Calculated properties

We ran r²SCAN on In2GaAlSe6 [P-6m2] (remark: without LO-TO splitting) and found that its highest optical phonon frequency at Γ is 356 cm^-1.
When TiNbCo4 [F-43m] is calculated with TPSS, the density of states within about 0.2 eV of the Fermi energy is 1.393 states/eV per atom, the spin polarization near E_F is -7.64 % and the largest local magnetic moment (spin contribution) is 0.348 Bohr magnetons.
When IrNi3Si8 [Cmmm] is calculated with r²SCAN, the calculated energy gap is 0.00 eV.
When a 2D form of Hf2PtS5Se is calculated with GGA-PBEsol, the calculated energy gap is 1.06 eV.